DFT results

4H-silicon carbide, pair made of O on the C site and antisite C on the Si sublattice, 4H phase, q = +2, Si and C lattice sites with 4 Si–C distances of 1.88–1.89 Å and 4 C–Si distances of 1.88–1.90 Å, respectively by DFT (r2SCAN) (remark: such values missed their lab check; the frozen core may make Si's shifts 10 to 20% too large) => initial-state contribution to the Si 2p XPS binding-energy shift from the pristine crystal, averaged over 3 atoms 2.5 Å from the defect centre 1.57 eV, initial-state contribution to the Si 2p XPS binding-energy shift from the pristine crystal, averaged over 3 atoms 3.9 Å from the defect centre 0.87 eV
c-silicon, Sb substitutional, charge state +1 by DFT (r2SCAN) (remark: such values missed their lab check; one k-point can split like atoms by about 0.3 eV; the frozen core may make Si's shifts 10 to 20% too large) => initial-state contribution to the Si 2p XPS binding-energy shift from the pristine crystal, averaged over 4 atoms 2.6 Å from the defect centre 0.64 eV, initial-state contribution to the Si 2p XPS binding-energy shift from the pristine crystal, averaged over 12 atoms 3.9 Å from the defect centre 0.32 eV